First-principles data

1. Al-for-Si substitution at an undercoordinated Si site (three Si–N back bonds, one dangling bond) near the interface in SiO₂-capped Si₃N₄, distance from interface 1 into the amorphous Si₃N₄: 2.0 Å: TASK (remark: one site in one model; the same calculation in HSE06 missed its lab check) E(0/-1) − EV, with EV of amorphous Si₃N₄ 2.82 eV